| formula | space group | system | method | remark | result |
|---|---|---|---|---|---|
| SnBi6Sb2Se | C2 | - | r²SCAN+rVV10 | - | ⟨σ_abs⟩/V over the 400–700 nm band for a small sphere in H₂O 7.1 μm² per μm³ |
| NaPd2PtO6 | Cmmm | - | r2SCAN meta-GGA | the magnetic order is undecided | magnetization M 0.06 Bohr magnetons per atom |
| Be4GeSiSe4 | No. 160 | temperature: 300, mass of: Si, mass: 20.0 | Boltzmann equation in r²SCAN, with Si's mass set to 20 | - | coherence fraction κ_C/(κ_P + κ_C) at room temperature from r2SCAN BTE calculations with one element's mass modified 0.28 %; four-phonon scattering fraction for heat-carrying modes at room temperature from the Boltzmann transport equation with r2SCAN and an altered atomic mass for one element 6.5 %; κ-weighted median phonon MFP at room temperature with mass substitution on one element (Boltzmann transport, r2SCAN meta-GGA) 117.0 nm; a-axis lattice thermal conductivity κ_lat at room temperature with mass substitution on one element (r2SCAN, phonon BTE) 58.53 W/(m·K); κ_l,b (300 K, BTE, r2SCAN, mass substitution on one element) 58.53 W/(m·K); κ_L along c at room temperature (r2SCAN BTE, mass of one atomic species changed) 43.75 W/(m·K) |
| Mg2AlTaO6 | No. 146 | temperature: 300 | Boltzmann equation in PET-MAD, on a structure that the potential relaxed and DFT didn't | - | MLIP-BTE fraction of phonon thermal conductivity arising from intermode tunneling at room temperature 4.38 %; four-phonon scattering fraction for heat-carrying phonons at room temperature (BTE, MLIP) 2.6 %; phonon mean free path at 50% cumulative lattice thermal conductivity at room temperature (BTE, machine-learning potential) 45.5 nm; lattice thermal conductivity along the a axis at room temperature from the Boltzmann transport equation with a machine learning interatomic potential 8.82 W/(m·K); lattice thermal conductivity κ_b at room temperature from BTE calculations with an ML potential 8.82 W/(m·K); lattice thermal conductivity along [001] at room temperature obtained by solving the BTE with MLIP force constants 7.80 W/(m·K) |
| Fe9AsTe7(102) | No. 99 | - | r2SCAN meta-GGA | - | specific surface energy 0.30 J m⁻² |
| NaLaFe6Pt2Sb24(3-1-24) | No. 148 | no spin | r2SCAN meta-GGA | - | specific surface energy 0.98 J m⁻² |
| Sc2Cd2O | Fd-3m | (111) surface | r²SCAN+rVV10 | - | specific surface energy 1.05 J m⁻² |
| matlockite-type NdOCl(001) | - | - | r²SCAN+rVV10 | 4f levels left out | ionization potential (IP) 7.50 eV |